Computed values

Within LDA, monoclinic Al$_{3}$GaTiO$_{8}$ in Cm (remark: doubtful: it includes the strain energy of another functional's geometry) is found to have a formation energy per atom of -3.10 eV/atom. Within r2SCAN, tetragonal Sr$_{2}$Fe$_{2}$OS$_{2}$Cl$_{2}$ in I4/mmm (+1% uniaxial strain along [001]) is found to have a lattice parameter a of 4.230 angstrom, a cell parameter along the c axis of 19.61 angstrom, a crystallographic density D$_{x}$ of 4.145 g cm⁻³, a mean nearest-neighbour (NN) spacing of 2.572 angstrom, a shortest S–neighbor distance in the first coordination shell of 2.668 angstrom and a distance from S to its farthest first-shell neighbor of 2.668 angstrom. Within PBEsol, orthorhombic Y$_{2}$ZnAl in Imm2 is found to have an atomic volume of 22.3 Å³ per atom. Within HSE06, Rb3K2AgBiSb in R3m is found to have an atomic volume of 41.0 Å³ per atom.